Simulation summary

r2SCAN+U gives Ruddlesden-Popper Fe3Sr4O10 a density of 5.45 g/cm³, an energy above competing phases of -2 meV/atom and a states at Fermi level of 0.10 per eV per atom.

r2SCAN+rVV10 predicts that TiSrSi2O7 (space group No. 14) has a density of 3.76 g/cm³, an energy above competing phases of 13 meV/atom and a cohesive energy of 6.58 eV/atom.

DFT-r2SCAN predicts that Tm2OS2 (space group P21/c) has a density of 7.58 g/cm³ and an energy above competing phases of 19 meV/atom.

r2SCAN+U gives V9O22 (space group No. 2) a density of 3.53 g/cm³.

r2SCAN+U predicts that WVBaO6 (space group No. 15) has a density of 5.87 g/cm³ and an energy above competing phases of 48 meV/atom.

DFT-r2SCAN predicts that AgCdInS3 (space group P21) has a density of 4.79 g/cm³, an energy above competing phases of 1 meV/atom and a cohesive energy of 3.19 eV/atom.

When InNaK2As2 (orthorhombic) is measured, the density is 3.461 g/cm³ (calculated from X-ray cell). r2SCAN+rVV10 gives InNaK2As2 (space group No. 72) a density of 3.53 g/cm³, an energy above competing phases of 9 meV/atom and a cohesive energy of 2.61 eV/atom.

DFT-r2SCAN predicts that Ti4ScN5 (space group No. 87) has a density of 5.19 g/cm³, an energy above competing phases of 16 meV/atom, a cohesive energy of 6.65 eV/atom and a states at Fermi level of 0.40 per eV per atom.

DFT-r2SCAN predicts that Sc2GeS (space group R-3m) has a density of 4.15 g/cm³, an energy above competing phases of 24 meV/atom, a cohesive energy of 5.23 eV/atom and a states at Fermi level of 0.20 per eV per atom.

In the lab, Ta2N (P63/mmc) shows a cohesive energy of 7.98 eV per atom (atomization enthalpy at 298 K, thermochemical cycle). In the lab, Ta2N (hexagonal, P63/mmc) shows a density of 15600 kg/m³. DFT-r2SCAN gives β-ditantalum nitride a density of 15.67 g/cm³, an energy above competing phases of -108 meV/atom, a cohesive energy of 7.94 eV/atom and a states at Fermi level of 0.29 per eV per atom.

Measurements on Al2Tm (Fd-3m) find a density of 6.286 g/cm³ (X-ray density). DFT-r2SCAN gives cubic Laves phase Al2Tm a density of 6.35 g/cm³, an energy above competing phases of -95 meV/atom and a states at Fermi level of 0.61 per eV per atom.

DFT-r2SCAN predicts that Ru2WMg (space group No. 225) has a density of 11.74 g/cm³, an energy above competing phases of -95 meV/atom, a cohesive energy of 5.74 eV/atom and a states at Fermi level of 0.10 per eV per atom.

DFT-r2SCAN predicts that PbHf3 (space group No. 139) has a density of 13.86 g/cm³, an energy above competing phases of 20 meV/atom, a cohesive energy of 5.60 eV/atom and a states at Fermi level of 0.67 per eV per atom.

r2SCAN+rVV10 predicts that As3Se2 (space group No. 166) has a density of 5.66 g/cm³, an energy above competing phases of 70 meV/atom, a cohesive energy of 2.94 eV/atom and a states at Fermi level of 0.41 per eV per atom.

Experiment gives AlY (Cmcm) a density of 3.921 g/cm³ (X-ray density). DFT-r2SCAN gives B2 AlY a density of 4.12 g/cm³, an energy above competing phases of 42 meV/atom, a cohesive energy of 4.30 eV/atom and a states at Fermi level of 0.32 per eV per atom.

r2SCAN+rVV10 predicts that Zr4BN3 (space group No. 63) has a density of 7.01 g/cm³, an energy above competing phases of 38 meV/atom, a cohesive energy of 7.29 eV/atom and a states at Fermi level of 0.33 per eV per atom.